free pair of neutral neon and cobalt atoms, lowest electronic state found, head-on collision, by centre-of-mass energy | scalar-relativistic ωB97M-V (remark: not checked against measurements) | distance of closest approach at 1000 eV: 0.406 Å | distance of closest approach at 3000 eV: 0.2614 Å
free pair of neutral fluorine and barium atoms, lowest electronic state found, head-on collision, by centre-of-mass energy | scalar-relativistic MP2 (remark: not checked against measurements) | distance of closest approach at 1 eV: 1.526 Å | distance of closest approach at 3 eV: 1.473 Å | distance of closest approach at 10 eV: 1.346 Å | distance of closest approach at 30 eV: 1.166 Å | distance of closest approach at 100 eV: 0.943 Å | distance of closest approach at 300 eV: 0.728 Å
free pair of neutral chlorine and chromium atoms, lowest electronic state found, head-on collision, by centre-of-mass energy | scalar-relativistic MP2 (remark: not checked against measurements) | distance of closest approach at 1 eV: 1.627 Å | distance of closest approach at 3 eV: 1.557 Å | distance of closest approach at 10 eV: 1.403 Å | distance of closest approach at 30 eV: 1.184 Å | distance of closest approach at 100 eV: 0.908 Å | distance of closest approach at 300 eV: 0.699 Å
free pair of neutral neon and xenon atoms, lowest electronic state found, head-on collision, by centre-of-mass energy | scalar-relativistic PBE0 (remark: the same calculation in r2SCAN missed its lab check on noble gases' repulsion below 80 eV) | distance of closest approach at 1 eV: 2.352 Å | distance of closest approach at 3 eV: 2.030 Å | distance of closest approach at 10 eV: 1.649 Å | distance of closest approach at 30 eV: 1.295 Å | distance of closest approach at 100 eV: 0.989 Å | distance of closest approach at 300 eV: 0.753 Å
free pair of neutral rhenium and lead atoms, lowest electronic state found, head-on collision, by centre-of-mass energy | scalar-relativistic MP2 (remark: not checked against measurements; lacks spin-orbit coupling, which matters here; less sure, as one determinant describes the pair poorly) | distance of closest approach at 30 eV: 1.591 Å
an isolated pair of neutral Mg and Zr atoms, lowest electronic state found, head-on collision, by centre-of-mass energy | scalar-relativistic r²SCAN (remark: not checked against measurements; r2SCAN's free Zr atom has a configuration that isn't the lowest in CCSD(T)) | distance of closest approach at 1 eV: 2.201 Å | distance of closest approach at 3 eV: 1.964 Å | distance of closest approach at 10 eV: 1.620 Å | distance of closest approach at 30 eV: 1.309 Å | distance of closest approach at 100 eV: 0.993 Å
free pair of neutral cobalt and bismuth atoms, lowest electronic state found, head-on collision, by centre-of-mass energy | scalar-relativistic PBE0 (remark: not checked against measurements) | distance of closest approach at 1000 eV: 0.667 Å | distance of closest approach at 3000 eV: 0.4886 Å
free pair of neutral gallium and technetium atoms, lowest electronic state found, head-on collision, by centre-of-mass energy | scalar-relativistic CCSD(T) (remark: not checked against measurements) | distance of closest approach at 1000 eV: 0.614 Å | distance of closest approach at 3000 eV: 0.4403 Å
free pair of neutral silicon and chromium atoms, lowest electronic state found, head-on collision, by centre-of-mass energy | scalar-relativistic PBE0 (remark: not checked against measurements) | distance of closest approach at 1000 eV: 0.4429 Å | distance of closest approach at 3000 eV: 0.2914 Å
free pair of neutral carbon and germanium atoms, lowest electronic state found, head-on collision, by centre-of-mass energy | scalar-relativistic ωB97M-V (remark: not checked against measurements) | distance of closest approach at 1000 eV: 0.3657 Å | distance of closest approach at 3000 eV: 0.2229 Å
free pair of neutral antimony and hafnium atoms, lowest electronic state found, head-on collision, by centre-of-mass energy | scalar-relativistic ωB97M-V (remark: not checked against measurements) | distance of closest approach at 300 eV: 0.986 Å | distance of closest approach at 1000 eV: 0.738 Å | distance of closest approach at 3000 eV: 0.543 Å
free pair of neutral silicon and iridium atoms, lowest electronic state found, head-on collision, by centre-of-mass energy | scalar-relativistic MP2 (remark: not checked against measurements; lacks spin-orbit coupling, which matters here) | distance of closest approach at 1 eV: 1.592 Å | distance of closest approach at 3 eV: 1.546 Å | distance of closest approach at 10 eV: 1.435 Å | distance of closest approach at 30 eV: 1.265 Å | distance of closest approach at 100 eV: 1.033 Å | distance of closest approach at 300 eV: 0.804 Å
Ni + Ni system (two neutral atoms in free space), lowest electronic state found, head-on collision, by centre-of-mass energy | scalar-relativistic MP2 (remark: not checked against measurements; less sure, as one determinant describes the pair poorly; far from CCSD(T), as second order isn't enough) | distance of closest approach at 1 eV: 1.518 Å
free pair of neutral cadmium and indium atoms, lowest electronic state found, head-on collision, by centre-of-mass energy | scalar-relativistic LDA (remark: not checked against measurements) | distance of closest approach at 1 eV: 2.178 Å | distance of closest approach at 3 eV: 2.008 Å | distance of closest approach at 10 eV: 1.759 Å | distance of closest approach at 30 eV: 1.509 Å | distance of closest approach at 100 eV: 1.230 Å | distance of closest approach at 300 eV: 0.972 Å
free pair of neutral gallium and bismuth atoms, lowest electronic state found, head-on collision, by centre-of-mass energy | scalar-relativistic MP2 (remark: not checked against measurements; lacks spin-orbit coupling, which matters here) | distance of closest approach at 1 eV: 1.984 Å | distance of closest approach at 3 eV: 1.863 Å | distance of closest approach at 10 eV: 1.658 Å | distance of closest approach at 30 eV: 1.427 Å | distance of closest approach at 100 eV: 1.162 Å
free pair of neutral scandium and ruthenium atoms, lowest electronic state found, head-on collision, by centre-of-mass energy | scalar-relativistic LDA (remark: not checked against measurements) | distance of closest approach at 1000 eV: 0.581 Å | distance of closest approach at 3000 eV: 0.3992 Å